Computed values

r²SCAN+rVV10 gives an isolated Co adatom on strained Mo(110) (in-plane ε_xx = ε_yy = −3%) (remark: functionals disagree on its spin) a d_min(adatom–Mo) at the saddle point of the lowest-energy hopping path of 2.41 angstrom, an adatom z coordinate at the saddle point of the easiest hop, with the clean surface's topmost atom at z = 0 of 1.97 angstrom, a Bader charge at the transition state for the most favourable hop of -0.11 e and an absolute Hirshfeld spin moment of the adatom at the saddle point of the easiest hop of 2.04 μB.